Calculated properties

crystal  symmetry  case  method  remark  result  measured
MgGaF5 (magnesium gallium fluoride)  P-1, triclinic  -  PBEsol  -  formation energy -2.88 eV/atom  -
Nb-Fe-Ir-Ni compound NbFeIrNi  Pmmm, orthorhombic  (001) in-plane biaxial strain of -4.5%, no out-of-plane cell relaxation  PBEsol+DMFT  -  calculated band gap 0.00 eV  -
CsGeSbCl6  P312, trigonal  -  TASK  -  calculated band gap 4.17 eV  -
Cu4ZrSnSe6 (copper zirconium tin selenide)  Cm, monoclinic  -  MACE-MPA-0 (machine-learned potential)  -  lowest optical phonon at the zone centre (negative if imaginary) 34.21 cm⁻¹  -
C6F4BrNO  P21  -  HSE06+D3(BJ)  -  calculated band gap 2.53 eV  -
PbZn5Se2Te4  P3m1, trigonal  -  PBEsol0  -  calculated smallest direct gap 1.895 eV  -
Cs2Rb2Mg4Sb3As  I4mm, tetragonal  -  PET-OMAD-S (machine-learned potential)  -  bulk modulus 20 GPa  -
C31H19N3  Cc, monoclinic  -  HSE06+D3(BJ)  -  calculated smallest direct gap 3.106 eV; hole mass (harmonic mean over directions) 3.531 m_e  -
CO2  P6222  -  r2SCAN  doubtful  hole mass (harmonic mean over directions) 1.736 m_e  -
Mn4GeC2As  P-6m2  -  HSE06  doubtful  volume 13.2 Å³/atom  -
CsRb3P2F10  Pmm2, orthorhombic  -  r2SCAN  -  density 3.419 g/cm³; mean distance to the nearest neighbour 2.076 Å; lattice constant a 6.180 Å; lattice constant b 6.247 Å; lattice constant c 8.067 Å; mean distance from the F site to its first shell of neighbours 1.798 Å  -
BaPd2S4  P21/m  +0.8% biaxial strain in the (001) plane  PET-OMat-S (machine-learned potential)  -  energy relative to the unstrained cell 0.688 meV/atom; mean in-plane stress, positive in tension 0.588 GPa  -
Fe-Co-Pt-Ni compound Fe6Co2PtNi  P4mm, tetragonal  -  rVV10  -  magnetic moment 2.01 μB/atom  -
CMn2  P-3m1, trigonal  -  r2SCAN+rVV10  -  volume 10.3 Å³/atom  -
Zr6FeSb2  P-62m  -  r2SCAN-L  -  calculated band gap 0.00 eV  -
Nb-Pd compound NbPd2  Immm, orthorhombic  (001) in-plane biaxial strain of +2.4%, no out-of-plane cell relaxation  r2SCAN  -  mean distance to the nearest neighbour 2.803 Å; shortest distance from Nb to its first shell of neighbours 2.803 Å; longest distance from Nb to its first shell of neighbours 2.899 Å  -
In4B3P6Sb  R3m, rhombohedral  -  r2SCAN  -  bulk modulus 81 GPa  -
CoCu5Ni2  I4/mmm  -  WC  -  density of states within about 0.2 eV of the Fermi level 1.101 states/eV per atom; spin polarisation near the Fermi level -51.07 %; largest spin moment on one atom 1.470 μB  -
Ir-Co-Rh-Al compound IrCoRhAl4  Amm2, orthorhombic  (001) in-plane biaxial strain of -2%  r2SCAN+rVV10  -  density of states within about 0.2 eV of the Fermi level 0.356 states/eV per atom; energy relative to the unstrained cell 14.14 meV/atom; mean in-plane stress, positive in tension -8.388 GPa  -
Al2PAs  R-3m, rhombohedral  -  PBEsol  doubtful  mean electronic relative permittivity 13.64; long-wavelength refractive index (mean over directions) 3.694  -
La-Ni-Al compound LaNi2Al5  Immm, orthorhombic  -  PBEsol  -  lattice constant a 3.991 Å; lattice constant b 6.995 Å; lattice constant c 9.612 Å; density 4.841 g/cm³; mean distance to the nearest neighbour 2.449 Å  -
Mn-Fe-V-Al compound Mn3FeV2Al2  Fmmm, orthorhombic  -  PBEsol+DMFT  -  largest lasting moment of a d shell in the paramagnet 0.844 μB; largest instantaneous moment of a d shell 2.078 μB; mass enhancement of the quasiparticles 1.874  -
Au2CdSiS3Se  Cm  -  PET-OMat-S (machine-learned potential)  doubtful: it relaxed to a cell whose proportions differ from the given one's by over 8%  volume 25.0 Å³/atom  -
indium monophosphide  -  strained +6.75% in shear between [001] and [110]  GLLB-SC  -  calculated smallest direct gap 1.016 eV  unstrained InP (sphalerite, F-43m): band gap 1.35 eV (at Γ)
Ti-Nb-Mo compound TiNbMo6  P4/mmm, tetragonal  strained +4.5% in shear between [110] and [001]  WC  -  density of states within about 0.2 eV of the Fermi level 0.613 states/eV per atom  -
Fe-Pd-Pt-Ni compound FePd2PtNi4  Pm, monoclinic  -  BEEF-vdW  -  magnetic moment 0.82 μB/atom  -
Ga3Al2N4P  Cm, monoclinic  -  HSE06  -  calculated band gap 1.32 eV  -
Hf-Re-Fe compound Hf2Re3Fe  R-3m, rhombohedral  -  SevenNet-l3i5 (machine-learned potential)  -  volume 16.5 Å³/atom  -
GeSiO4  Cmmm  -  r2SCAN  -  static dielectric constant 11.7  -
NbTiSe4  Cmmm  -  OFR2  -  density of states within about 0.2 eV of the Fermi level 0.548 states/eV per atom  -
X2-yttrium oxyorthosilicate  C2/c, monoclinic  (001) in-plane biaxial strain of +2%, no out-of-plane cell relaxation  PBEsol  -  energy relative to the unstrained cell 7.758 meV/atom; mean in-plane stress, positive in tension 5.024 GPa  -
Cs3RbS2 (cesium rubidium sulfide)  P-4m2, tetragonal  -  SevenNet-l3i5 (machine-learned potential)  -  formation energy -1.02 eV/atom  -